Relaxed structures from a DFT study of O on Ge's site at the intrinsic stacking fault on (111) in Ge (Fd-3m)

They can include metastable forms, forms that only their symmetry keeps from distorting, and reference structures, such as a clean host or a free molecule. Many lattices were held, and may come from another functional. Learned potentials proposed many of the starting structures, and made any amorphous part.

A periodic cell with the fault and a point defect at one site (191 Ge and 1 O atoms), relaxed in r2SCAN:
192
Lattice="12.0491 -6.9566 0 0 13.9131 0 0 0 26.2725" pbc="T T T"
Ge 9.988 3.46 0.031
Ge 2.059 10.418 0.034
O 0.003 13.135 0.535
Ge 0 13.621 2.325
Ge 10.052 -3.515 2.396
Ge 8.019 -0.051 2.435
Ge 3.994 -0.019 2.409
Ge 1.995 3.44 2.395
Ge 6.019 3.444 2.438
Ge -0.001 6.936 2.436
Ge 4.026 6.905 2.436
Ge 8.051 6.937 2.409
Ge 6.026 10.401 2.438
Ge 9.998 3.407 2.478
Ge 2.048 10.363 2.48
Ge -0.001 2.162 3.078
Ge 6.003 -1.191 3.24
Ge 10.047 -1.202 3.24
Ge 4 2.294 3.245
Ge 2.001 5.754 3.24
Ge 6.044 5.765 3.24
Ge 8.047 9.251 3.244
Ge 8.001 2.252 3.279
Ge 12.047 2.289 3.268
Ge 9.999 5.72 3.275
Ge 4.046 9.208 3.28
Ge 2.05 12.676 3.276
Ge 0 2.23 5.594
Ge 6.013 -1.184 5.706
Ge 10.042 -1.193 5.699
Ge 4.012 2.296 5.705
Ge 8.022 2.278 5.731
Ge 2.006 5.764 5.699
Ge 6.035 5.773 5.705
Ge 10.039 5.765 5.729
Ge 0 9.247 5.724
Ge 4.026 9.235 5.732
Ge 8.036 9.253 5.705
Ge 2.009 12.722 5.73
Ge 8.029 -2.34 6.522
Ge 2.003 1.135 6.517
Ge 6.011 1.13 6.54
Ge 10.042 1.125 6.533
Ge 0 4.566 6.469
Ge 4.02 4.616 6.522
Ge 8.03 4.602 6.538
Ge 2.008 8.081 6.533
Ge 6.039 8.087 6.54
Ge 10.046 8.091 6.516
Ge 0 11.566 6.542
Ge 4.019 11.559 6.538
Ge 0 4.599 8.947
Ge 8.031 -2.333 8.984
Ge 2.003 1.146 8.98
Ge 6.018 1.141 8.995
Ge 10.041 1.138 8.989
Ge 4.018 4.624 8.984
Ge 8.033 4.618 8.994
Ge 2.009 8.095 8.989
Ge 6.032 8.098 8.995
Ge 10.047 8.102 8.979
Ge 0 11.578 8.997
Ge 4.016 11.574 8.994
Ge 10.043 -3.492 9.805
Ge 4.01 -0.016 9.812
Ge 8.031 -0.014 9.813
Ge 2.008 3.465 9.805
Ge 6.023 3.463 9.814
Ge 10.042 3.46 9.815
Ge 0.001 6.925 9.792
Ge 4.02 6.943 9.813
Ge 8.041 6.941 9.812
Ge 2.008 10.416 9.816
Ge 6.028 10.42 9.814
Ge 0.001 13.901 9.813
Ge 6.026 -3.479 12.291
Ge 10.045 -3.476 12.286
Ge 0.002 0 12.291
Ge 4.013 -0.002 12.29
Ge 8.033 0.001 12.29
Ge 2.008 3.481 12.287
Ge 6.027 3.478 12.291
Ge 10.043 3.474 12.292
Ge 0.002 6.95 12.276
Ge 4.021 6.958 12.29
Ge 8.04 6.955 12.29
Ge 2.009 10.431 12.293
Ge 10.044 -5.794 13.117
Ge 8.032 -2.317 13.113
Ge 2.007 1.162 13.117
Ge 6.021 1.159 13.118
Ge 10.045 1.156 13.116
Ge 0.001 4.642 13.122
Ge 4.018 4.64 13.113
Ge 8.036 4.637 13.121
Ge 2.006 8.112 13.116
Ge 6.03 8.115 13.118
Ge 0 11.593 13.119
Ge 4.015 11.593 13.121
Ge 10.044 -5.779 15.594
Ge 4.014 -2.305 15.601
Ge 8.031 -2.3 15.588
Ge 2.007 1.178 15.594
Ge 6.022 1.173 15.596
Ge 10.043 1.176 15.597
Ge 0.002 4.666 15.603
Ge 4.022 4.656 15.589
Ge 8.038 4.652 15.601
Ge 2.009 8.133 15.597
Ge 6.03 8.13 15.597
Ge 0.002 11.609 15.597
Ge 6.027 -3.461 16.418
Ge 10.04 -3.454 16.408
Ge 0.002 0.016 16.418
Ge 4.013 0.017 16.424
Ge 8.033 0.019 16.417
Ge 2.014 3.502 16.409
Ge 6.027 3.495 16.418
Ge 10.047 3.494 16.43
Ge 0.002 6.99 16.441
Ge 4.02 6.975 16.418
Ge 8.041 6.973 16.424
Ge 2.007 10.45 16.43
Ge 6.024 -3.45 18.878
Ge 10.037 -3.44 18.861
Ge 0 0.029 18.875
Ge 4.006 0.027 18.885
Ge 8.029 0.03 18.876
Ge 2.012 3.516 18.862
Ge 6.024 3.506 18.877
Ge 10.044 3.509 18.894
Ge 0 7.014 18.912
Ge 4.018 6.987 18.877
Ge 8.042 6.982 18.885
Ge 2.005 10.466 18.894
Ge 8.04 -4.607 19.693
Ge 1.998 -1.13 19.719
Ge 6.021 -1.13 19.695
Ge 10.04 -1.124 19.695
Ge 8.03 2.348 19.703
Ge 0.001 2.361 19.656
Ge 4.011 2.35 19.694
Ge 2.009 5.833 19.696
Ge 6.028 5.826 19.695
Ge 10.051 5.826 19.718
Ge 4.02 9.304 19.702
Ge 0.001 9.34 19.769
Ge 0.001 2.366 22.097
Ge 8.033 -4.586 22.155
Ge 1.995 -1.099 22.186
Ge 6.008 -1.12 22.154
Ge 10.046 -1.114 22.153
Ge 4.013 2.372 22.156
Ge 8.027 2.356 22.165
Ge 2 5.843 22.154
Ge 6.036 5.835 22.154
Ge 10.05 5.854 22.186
Ge 4.019 9.313 22.165
Ge 0 9.395 22.265
Ge 10.061 -5.733 22.968
Ge 4.004 -2.282 22.984
Ge 8.028 -2.269 22.965
Ge 12.048 -2.285 22.968
Ge 1.99 1.226 22.974
Ge 6.008 1.197 22.98
Ge 10.04 1.204 22.986
Ge 4.018 4.688 22.967
Ge 8.042 4.675 22.985
Ge 2.008 8.161 22.987
Ge 6.04 8.152 22.978
Ge -0.001 11.742 23.168
Ge 10.367 -5.751 25.404
Ge 4.005 -2.276 25.444
Ge 8.024 -2.305 25.416
Ge 1.668 1.201 25.409
Ge 5.926 1.178 25.436
Ge 10.01 1.169 25.439
Ge 0.002 4.703 25.43
Ge 4.023 4.653 25.418
Ge 8.041 4.679 25.444
Ge 2.041 8.129 25.439
Ge 6.117 8.134 25.433
Ge 0 11.622 25.735
Ge 10.057 -3.452 26.216
Ge 3.811 0.057 26.224
Ge 1.991 3.5 26.215
Ge 8.233 7.014 26.222
Ge 6.024 -3.459 26.252
Ge 7.973 0.006 26.252
Ge 12.047 0.042 26.253
Ge 6.021 3.498 26.253
Ge 4.071 6.966 26.253

A periodic cell with the fault and a point defect at one site (191 Ge and 1 O atoms), relaxed in r2SCAN:
192
Lattice="12.0491 -6.9566 0 0 13.9131 0 0 0 26.2725" pbc="T T T"
Ge 10.045 -3.488 0.032
Ge 8.043 6.957 0.033
Ge 11.792 -6.805 2.136
Ge 6.003 -3.466 2.448
Ge 3.955 0.006 2.426
Ge 7.988 0.045 2.44
Ge 12.014 0.025 2.444
Ge 1.954 3.462 2.437
Ge 5.987 3.498 2.444
Ge 10.028 3.536 2.437
Ge 3.956 6.972 2.441
Ge 1.975 10.486 2.427
Ge 10.002 -3.403 2.481
Ge 7.949 6.954 2.481
Ge 1.822 -1.051 3.078
Ge 5.978 -1.14 3.249
Ge 3.98 2.326 3.246
Ge 8.013 2.364 3.246
Ge 12.026 2.351 3.246
Ge 1.959 5.794 3.246
Ge 3.978 9.306 3.25
Ge 8.009 -4.622 3.269
Ge 11.982 -4.618 3.259
Ge 9.991 -1.097 3.281
Ge 5.947 5.812 3.281
Ge 9.994 5.851 3.26
Ge 1.921 -1.109 5.599
Ge 8 -4.619 5.724
Ge 12.009 -4.627 5.722
Ge 5.991 -1.14 5.707
Ge 10.005 -1.126 5.732
Ge 3.987 2.329 5.707
Ge 8.01 2.345 5.71
Ge 12.026 2.34 5.707
Ge 1.975 5.804 5.71
Ge 5.978 5.812 5.732
Ge 10.012 5.827 5.723
Ge 3.983 9.294 5.708
Ge 10.007 -5.776 6.549
Ge 3.949 -2.28 6.469
Ge 7.999 -2.299 6.538
Ge 12.013 -2.3 6.532
Ge 1.975 1.172 6.517
Ge 6.001 1.179 6.527
Ge 10.017 1.191 6.541
Ge 3.979 4.644 6.541
Ge 8 4.661 6.532
Ge 12.023 4.662 6.518
Ge 1.98 8.127 6.527
Ge 5.992 8.136 6.538
Ge 3.974 11.617 8.948
Ge 10.018 -5.785 9.004
Ge 8.007 -2.304 8.993
Ge 12.024 -2.309 8.991
Ge 1.986 1.166 8.982
Ge 6.006 1.171 8.987
Ge 10.022 1.178 8.996
Ge 3.989 4.644 8.996
Ge 8.01 4.653 8.991
Ge 12.031 4.652 8.983
Ge 1.988 8.124 8.988
Ge 5.998 8.129 8.993
Ge 12.031 -6.946 9.815
Ge 5.99 -3.458 9.794
Ge 10.018 -3.465 9.82
Ge 3.997 0.01 9.807
Ge 8.016 0.014 9.816
Ge 12.03 0.012 9.815
Ge 1.983 3.484 9.813
Ge 6.004 3.489 9.815
Ge 10.023 3.497 9.814
Ge 3.996 6.964 9.816
Ge 8.01 6.97 9.82
Ge 1.99 10.446 9.807
Ge 12.042 -6.951 12.294
Ge 6.012 -3.47 12.278
Ge 10.031 -3.472 12.296
Ge 4.011 0.002 12.289
Ge 8.029 0.006 12.293
Ge 12.041 0.004 12.292
Ge 1.997 3.48 12.291
Ge 6.018 3.485 12.292
Ge 10.035 3.489 12.292
Ge 4.01 6.958 12.293
Ge 8.023 6.963 12.295
Ge 2.004 10.44 12.289
Ge 10.032 -5.792 13.121
Ge 4.014 -2.318 13.124
Ge 8.021 -2.316 13.119
Ge 12.04 -2.316 13.124
Ge 2.003 1.161 13.12
Ge 6.02 1.164 13.113
Ge 10.035 1.168 13.121
Ge 4.006 4.638 13.121
Ge 8.026 4.644 13.124
Ge 12.045 4.641 13.12
Ge 2.001 8.117 13.113
Ge 6.015 8.124 13.119
Ge 10.046 -5.799 15.6
Ge 4.035 -2.329 15.605
Ge 8.039 -2.323 15.6
Ge 2.016 1.154 15.597
Ge 6.038 1.159 15.589
Ge 10.049 1.161 15.6
Ge 0.005 4.631 15.603
Ge 4.02 4.631 15.6
Ge 8.042 4.639 15.603
Ge 2.016 8.106 15.589
Ge 6.032 8.114 15.6
Ge 0.01 11.591 15.597
Ge 6.047 -3.49 16.446
Ge 10.047 -3.483 16.432
Ge 0.008 -0.003 16.421
Ge 4.035 -0.003 16.408
Ge 8.044 -0.003 16.421
Ge 2.014 3.47 16.431
Ge 6.035 3.476 16.419
Ge 10.052 3.481 16.431
Ge 0.009 6.952 16.419
Ge 4.026 6.95 16.421
Ge 8.041 6.957 16.432
Ge 2.022 10.423 16.408
Ge 6.067 -3.503 18.917
Ge 10.057 -3.49 18.896
Ge 0.017 -0.01 18.879
Ge 4.049 -0.011 18.86
Ge 8.056 -0.008 18.88
Ge 2.018 3.46 18.893
Ge 6.045 3.469 18.878
Ge 10.062 3.479 18.893
Ge 0.018 6.943 18.878
Ge 4.035 6.94 18.88
Ge 8.051 6.949 18.896
Ge 2.034 10.412 18.86
Ge 2.044 -1.179 19.644
Ge 6.053 -1.172 19.7
Ge 10.063 -1.167 19.71
Ge 0.008 2.3 19.723
Ge 4.04 2.304 19.69
Ge 8.055 2.312 19.701
Ge 2.026 5.783 19.701
Ge 6.042 5.783 19.71
Ge 10.061 5.801 19.723
Ge 0.026 9.263 19.691
Ge 4.043 9.258 19.7
Ge 8.084 -4.666 19.776
Ge 2.057 -1.187 22.085
Ge 4.057 2.302 22.149
Ge 0.036 9.25 22.149
Ge 6.06 -1.18 22.159
Ge 10.072 -1.171 22.174
Ge 0.006 2.285 22.194
Ge 8.067 2.315 22.161
Ge 2.029 5.771 22.161
Ge 6.05 5.776 22.174
Ge 10.073 5.809 22.194
Ge 4.052 9.255 22.159
Ge 8.122 -4.69 22.273
Ge 2.043 1.12 22.906
Ge 0.053 11.586 22.906
Ge 4.05 -2.338 22.968
Ge 8.07 -2.338 22.997
Ge 6.064 1.144 22.974
Ge 10.075 1.158 22.987
Ge 0.024 4.614 22.995
Ge 4.035 4.611 22.986
Ge 8.067 4.63 22.995
Ge 2.042 8.091 22.974
Ge 6.061 8.094 22.997
Ge 10.149 -5.858 23.222
Ge 2.008 0.871 25.338
Ge 0.251 11.744 25.338
Ge 4.084 -2.357 25.429
Ge 8.064 -2.308 25.449
Ge 6.06 1.159 25.428
Ge 10.116 1.26 25.446
Ge 3.967 4.524 25.444
Ge 2.028 8.087 25.429
Ge 6.031 8.083 25.45
Ge 12.045 -2.349 25.455
Ge 8.057 4.656 25.454
O 0.7 -0.401 25.689
Ge 10.21 -5.896 25.8
Ge 1.923 3.286 26.249
Ge 10.166 3.651 26.249
Ge 6.068 -3.504 26.264
Ge 4.085 -0.05 26.252
Ge 8.09 0.045 26.258
Ge 6.041 3.472 26.259
Ge 0.016 6.947 26.259
Ge 4.006 6.884 26.259
Ge 2.086 10.404 26.252
